When monoclinic KBiP2S7 (100) (P21/c) (KS2-terminated, with S beneath) is calculated with r2SCAN+rVV10, the outer atoms move out from slab middle (S) is 0.04 Å and the outer atoms move out from slab middle (K) is -0.55 Å. When a Rh vacancy in tetragonal Sr2RhTaO6 (I4/m) (at the chemical potential limit most favorable to the defect) is calculated with r2SCAN with HSE06 band edges (remark: further charges may be stable), the formation energy with Fermi level at valence band top (charge -2) is 4.74 eV and the formation energy with Fermi level at valence band top (charge -3) is 5.29 eV.